We ran DFT-r2SCAN on LaInHgS3 (lanthanum indium mercury sulfide) (space group Cmcm) (+1% strain applied along the [100] axis) and found that its calculated smallest direct gap is 1.200 eV.